Calculated properties

crystal, system, functional, remark, result
amorphous ternary oxide containing indium and zinc in a mole ratio of 5 to 1, "O atom (bonded to 4 In; 2.61 Å from the defect) at an O vacancy (charge +2; the missing O was bonded to 3 In; nearest metals In at 2.3 Å, In at 2.5 Å, In at 2.8 Å, In at 3.2 Å and In at 3.2 Å)", r²SCAN, "not checked against measurements; a learned potential made the glass; without the cell's charged background, about 0.2 eV higher per unit of positive charge; with the core hole its sign may differ", initial-state O 1s binding-energy shift (relative to its element's mean in the defect-free film) 0.34 eV; initial-state O 1s binding-energy shift (relative to the same atom without the defect) 0.27 eV
clean monoclinic HfO2(-111) surface, "one impact of a neutral 25 eV C atom, projectile launched perpendicular to the surface, aimed to miss oxygen 1.2 Å deep by 0.80 Å and hafnium 1.2 Å deep by 1.59 Å, 0 K substrate, depths taken from the highest host atom, negative above it", r2SCAN molecular dynamics, "one trajectory, not a mean", depth of the projectile (at 17.5 fs) 0.69 Å; depth of the projectile (at 20.3 fs) 1.04 Å; depth of the projectile (at 38.9 fs) 3.05 Å; depth of the projectile (at 73 fs) 2.36 Å; depth of the projectile (at 109 fs) 2.46 Å; depth of the projectile (at 203.5 fs) 1.79 Å
first intermediate in the aqueous cleavage of the Si-N bond of Si(NH2)(OH)2-N(SiH3)2 (a cluster model of silicon nitride) by HO2⁻ (keeping its O-O bond), "3 further explicit waters, etchant at 1 mol/L, associative path; at this point: adduct", ωB97M-V/SMD//B3LYP-D4, -, Si-N Wiberg bond order (bond to the leaving group) 0.66; intrinsic atomic orbital charge on the central Si 1.77 e; intrinsic atomic orbital charge on the leaving N -1.33 e
gaseous GeH(OH), name: hydrido(hydroxo)germanium, binary-encounter-Bethe (BEB) theory on G0W0 levels//ωB97X-D3(BJ), not checked against measurements, "electron-impact ionization rate coefficient (Maxwellian electrons, kT = 2 eV) 2.6e-16 m³/s; electron-impact ionization rate coefficient (Maxwellian electrons, kT = 3 eV) 1.8e-15 m³/s; electron-impact ionization rate coefficient (Maxwellian electrons, kT = 5 eV) 1e-14 m³/s; electron-impact ionization rate coefficient (Maxwellian electrons, kT = 10 eV) 4.8e-14 m³/s"